First-principles data

| Compound | System | Method | Remark | Result |
|---|---|---|---|---|
| unsupported (101) nanosheet comprising 6 cationic layers of t-ZrO2 (P42/nmc) | indexed with a 3.6 × 3.6 × 5.2 Å unit cell, 1×2 lateral cell, unpassivated faces, 2 Al at Zr sites plus 1 vacant O site per 91 Å² cell, dopants in the innermost layers | r2SCAN+rVV10 | not checked against measurements; the k-mesh can miss a band edge | ionization potential (IP) at the face with the higher vacuum level 7.33 eV; ionisation energy on the lower-vacuum-level side 7.07 eV; electron affinity referenced to the higher of the slab's two vacuum levels 3.11 eV; EA (lower-vacuum-level face) 2.84 eV; computed bandgap energy (counting any surface states) 4.22 eV |
| unsupported (001) nanosheet comprising 2 cationic layers of t-Hf0.5Zr0.5O2 (P42/nmc) | 2 H2O adsorbed on each side of the slab per 26 Å² cell, Hf and Zr on alternating planes, indexed to a 3.6 × 3.6 × 5.2 Å bulk cell | one-shot HSE06 on r2SCAN+rVV10 orbitals and geometries | not checked against measurements; it may have no barrier to the lower form; sensitive to the arrangement of H; only metastable; the k-mesh can miss a band edge | ionization potential (IP) at the face with the higher vacuum level 6.46 eV; ionisation energy on the lower-vacuum-level side 5.96 eV; electron affinity referenced to the higher of the slab's two vacuum levels 1.01 eV; EA (lower-vacuum-level face) 0.51 eV |
| free-standing HfO2 slab (parent phase: non-polar orthorhombic Pbcn, orientation: (011), cation layers: 8) | H2O adsorbed on both surfaces at 3 per 38 Å² each, indexed to lattice parameters 4.9, 5.7 and 5.2 Å | r2SCAN+rVV10 | the same calculation in HSE06 missed its lab check; sensitive to the arrangement of H; the k-mesh can miss a band edge | IP (bulk VBM, average of both sides) 6.71 eV |
| free-standing (100) slab of polar orthorhombic (Pca21) Hf0.5Zr0.5O2 with 6 cation layers | polar c axis, Hf/Zr ordered in alternate planes, 1 × 2 lateral cell, clean slab, 2 substitutional Dy at Hf sites with 1 vacant O site per 51 Å² cell, dopants in the middle of the slab | r2SCAN+rVV10 | not checked against measurements; the doped film is only metastable; the k-mesh can miss a band edge; 4f levels left out | ionisation energy at the face with the higher vacuum level before doping 7.42 eV; IE on the side of the slab with the lower vacuum level before doping 7.65 eV; χ, face with the higher vacuum level pre-doping 3.38 eV; E_A at the face with the lower vacuum level prior to doping 3.60 eV; computed bandgap energy (counting any surface states) 4.05 eV |
| a free-standing (110) film of 8 cation layers cut from cubic (fluorite, Fm-3m) CeO2 | with 1 × (3 O replaced by 2 N) on each face per 42 Å² cell | HSE06 on r2SCAN+rVV10 geometries | this method missed its lab check; the k-mesh can miss a band edge | IP (bulk VBM, average of both sides) 5.38 eV |
| free-standing GeO2(100) thin film (rutile, P42/mnm, 6 cation layers) | double-sided adsorption, 5 H2O per side per (2×2) cell of 51 Å² | r2SCAN+rVV10 | the same calculation in HSE06 missed its lab check; some molecules are loosely bound and turn easily; sensitive to the arrangement of H; the k-mesh can miss a band edge | IP (bulk VBM, average of both sides) 6.56 eV |
| free-standing (100) slab of polar orthorhombic (Pca21) ZrO2 with 6 cation layers | polar axis c, 1×2 cell, bare, doped with 1 N for O and 1 F for O per 51 Å² cell, dopants in the second cation layer | one-shot HSE06 on r2SCAN+rVV10 orbitals and geometries | not checked against measurements; the doped film is only metastable; the k-mesh can miss a band edge | ionisation energy at the face closer to the dopants 7.81 eV; IE (face away from the dopants) 8.14 eV; depth of the conduction band minimum below the vacuum level of the face near the dopants 3.09 eV; χ (surface far from the dopants) 3.42 eV; computed bandgap energy (counting any surface states) 4.72 eV |
| unsupported (101) nanosheet comprising 6 cationic layers of t-Hf0.5Zr0.5O2 (P42/nmc) | indexed on a 3.6 × 3.6 × 5.2 Å cell, Hf and Zr in alternate planes, bare, 1 Ca for Hf and 1 O vacancy per 45 Å² cell, dopants in the outermost cation layer | one-shot HSE06 on r2SCAN+rVV10 orbitals and geometries | not checked against measurements; the doped film is only metastable; the k-mesh can miss a band edge | ionisation energy at the face closer to the dopants 7.26 eV; IE (face away from the dopants) 7.76 eV; depth of the conduction band minimum below the vacuum level of the face near the dopants 1.75 eV; χ (surface far from the dopants) 2.25 eV; computed bandgap energy (counting any surface states) 5.50 eV |
| freestanding (10-10)-oriented film of wurtzite ZnO (P63mc, 6 cation layers thick) | 2×1 cell, bare, Ga–N codoped (1 Ga for Zn, 1 N for O) per 34 Å² cell, dopants in the outermost cation layer | one-shot HSE06 on r2SCAN+rVV10 orbitals and geometries | not checked against measurements; the k-mesh can miss a band edge | ionisation energy at the face closer to the dopants 6.62 eV; IE (face away from the dopants) 6.96 eV; depth of the conduction band minimum below the vacuum level of the face near the dopants 4.17 eV; χ (surface far from the dopants) 4.51 eV; computed bandgap energy (counting any surface states) 2.44 eV |